Computed values

Compound, Case, Theory, Remark, Half the slab's total excess 2D stress along the 5.03 Å lattice vector (tensile positive) [N/m], Excess in-plane normal force per unit width per face perpendicular to the 5.03 Å cell edge (positive in tension) [N/m], Absolute excess shear stress per surface along the 5.03 Å lattice vector [N/m]
a free-standing (010) film of 2 cation layers cut from non-polar orthorhombic (Pbcn) ZrO2, "indexed on a 5.0 × 5.6 × 5.2 Å cell, bare", r²SCAN+rVV10, "not checked against measurements; the Pbcn crystal isn't quite a minimum; the film left that phase as it relaxed, and what it became depends on the search", 0.85, 1.82, 5.30